According to r2SCAN, Zn2Rb2F7 in Cmmm, orthorhombic has an E_f of -2.50 eV/atom.

At the r2SCAN level, Al3Pt2RhZr3 in P-62m, hexagonal shows an E_f of -1.07 eV/atom.

According to r²SCAN+rVV10, CuGd2FrS4 in Cmcm, orthorhombic has an E_f of -1.87 eV/atom.

According to r2SCAN, Ti4SnSiN2 in P-6m2 has an E_f of -1.22 eV/atom.

According to r2SCAN, Hf3ScCa4As8 in R-3m, rhombohedral has an E_f of -1.37 eV/atom.

According to r2SCAN, La3Ni2 in R-3c has an E_f of -0.18 eV/atom.

At the r2SCAN level, Ge in P42/mnm shows an E_f of 0.11 eV/atom.

At the r2SCAN level, Pa3Tl4SbO12 in Im-3m, cubic shows an E_f of -2.53 eV/atom.

According to r²SCAN+rVV10, AgCd3Cl8 in C2/m has an E_f of -1.20 eV/atom.

At the r2SCAN level, CsIrWO6 in Imma shows an E_f of -1.75 eV/atom.

According to r2SCAN, Sc4CoIr in C2/c has an E_f of -0.49 eV/atom.

According to r2SCAN, PtCoTiMg in F-43m, cubic has an E_f of -0.62 eV/atom.